{"formula": "Ge22Si28Se50 glass", "xc": "r2SCAN with HSE06's shift", "remark": "a learned potential made the glass", "refractive index at a wavelength of 1550 nm": 2.714}
{"formula": "Hf0.6La0.4O0.79N0.673 glass", "xc": "DFT-r2SCAN", "remark": "a learned potential made the glass", "dielectric constant κ (static)": 25.3}
{"formula": "(Ga2O3)0.467(In2O3)0.402(ZnO)0.131 glass", "xc": "r2SCAN with HSE06's shift", "remark": "a learned potential made the glass", "refractive index at a wavelength of 633 nm": 2.006}
{"formula": "Ge23Si6Se71 glass", "xc": "DFT-r2SCAN", "remark": "a learned potential made the glass", "dielectric constant κ (static)": 7.69}
{"formula": "As26Se69S5 glass", "xc": "r2SCAN+rVV10", "remark": "a learned potential made the glass", "material density [g cm⁻³]": 4.213, "Young's modulus [GPa]": 12.2, "average coordination number": 2.26, "average bond length [Å]": 2.392, "formation energy [eV atom⁻¹]": 0.00829}
{"formula": "(Al2O3)0.724(ZrO2)0.276 glass", "xc": "r2SCAN with HSE06's shift", "remark": "a learned potential made the glass", "calculated band gap energy by the Tauc method [eV]": 5.67, "refractive index at a wavelength of 633 nm": 1.770}
{"formula": "(SiO2)0.857(Al2O3)0.114(Li2O)0.029 glass", "xc": "r2SCAN+rVV10", "remark": "a learned potential made the glass", "material density [g cm⁻³]": 2.425, "Young's modulus [GPa]": 74.1, "average cation coordination number": 4.00, "average bond length [Å]": 1.669, "formation energy [eV atom⁻¹]": -2.97}
{"formula": "(In2O3)0.46(ZnO)0.54 glass", "xc": "r2SCAN+rVV10", "remark": "a learned potential made the glass", "material density [g cm⁻³]": 6.551, "Young's modulus [GPa]": 105, "average cation coordination number": 5.12, "average bond length [Å]": 2.112, "formation energy [eV atom⁻¹]": -1.70}
{"formula": "non-crystalline Co55Fe11W6B28", "xc": "DFT-r2SCAN", "remark": "a learned potential made the glass", "material density [g cm⁻³]": 9.052, "average coordination number": 12.0, "average bond length [Å]": 2.390, "formation energy [eV atom⁻¹]": 0.00750}
{"formula": "(Al2O3)0.252(Ta2O5)0.211(HfO2)0.374(La2O3)0.163 glass", "xc": "r2SCAN with HSE06's shift", "remark": "a learned potential made the glass", "calculated band gap energy by the Tauc method [eV]": 5.09, "refractive index at a wavelength of 633 nm": 1.973}
{"formula": "Ge30Sb20Te50 glass (at.%)", "xc": "r2SCAN with HSE06's shift", "remark": "a learned potential made the glass; this method failed a lab check: Tauc gap, between like materials", "calculated band gap energy by the Tauc method [eV]": 0.459}
{"formula": "(SnO2)0.61(ZnO)0.39 glass", "xc": "r2SCAN+rVV10", "remark": "a learned potential made the glass", "material density [g cm⁻³]": 6.366, "Young's modulus [GPa]": 119, "average cation coordination number": 5.39, "average bond length [Å]": 2.049, "formation energy [eV atom⁻¹]": -1.70}
{"formula": "In5Ge23Te72 glass", "xc": "DFT-r2SCAN", "remark": "a learned potential made the glass", "dielectric constant κ (static)": 26.5}
{"formula": "(In2O3)0.404(SnO2)0.382(SiO2)0.147(Al2O3)0.066 glass", "xc": "r2SCAN with HSE06's shift", "remark": "a learned potential made the glass", "refractive index at a wavelength of 633 nm": 1.996}
{"formula": "(ZrO2)0.87(TiO2)0.093(Ta2O5)0.036 glass", "xc": "r2SCAN+rVV10", "remark": "a learned potential made the glass", "material density [g cm⁻³]": 5.605, "Young's modulus [GPa]": 130, "average cation coordination number": 6.36, "average bond length [Å]": 2.102, "formation energy [eV atom⁻¹]": -3.59}
{"formula": "Hf0.65Si0.35O0.938N0.708 glass", "xc": "DFT-r2SCAN", "remark": "a learned potential made the glass", "dielectric constant κ (static)": 17.4}
{"formula": "(SnO2)0.75(Ga2O3)0.131(Al2O3)0.119 glass", "xc": "r2SCAN with HSE06's shift", "remark": "a learned potential made the glass", "refractive index at a wavelength of 633 nm": 1.981}
{"formula": "(Ta2O5)0.59(Y2O3)0.22(Al2O3)0.19 glass", "xc": "r2SCAN+rVV10", "remark": "a learned potential made the glass", "material density [g cm⁻³]": 6.715, "Young's modulus [GPa]": 102, "average cation coordination number": 5.74, "average bond length [Å]": 2.028, "formation energy [eV atom⁻¹]": -3.24}
{"formula": "Ti33Zr33N34 glass", "xc": "DFT-r2SCAN", "remark": "a learned potential made the glass", "material density [g cm⁻³]": 5.754, "average coordination number": 10.4, "average bond length [Å]": 2.738, "formation energy [eV atom⁻¹]": -1.12}
{"formula": "Si0.66Al0.17Y0.17O0.75N0.72 glass", "xc": "DFT-r2SCAN", "remark": "a learned potential made the glass", "dielectric constant κ (static)": 10.8}
{"formula": "amorphous As46Si21Se33", "xc": "r2SCAN with HSE06's shift", "remark": "a learned potential made the glass", "refractive index at a wavelength of 1550 nm": 2.846}
{"formula": "amorphous Si75Zr25 oxynitride with 59% N", "xc": "DFT-r2SCAN", "remark": "a learned potential made the glass", "dielectric constant κ (static)": 10.9}
{"formula": "Ge24Te37Se39 glass", "xc": "r2SCAN with HSE06's shift", "remark": "a learned potential made the glass; this method failed a lab check: Tauc gap, between like materials", "calculated band gap energy by the Tauc method [eV]": 1.07}
{"formula": "Ga7Si10Se83 glass", "xc": "a learned potential", "mass density ρ_m [g cm⁻³]": 3.905, "atomic number density [atoms/nm³]": 32.11, "average coordination number": 2.369}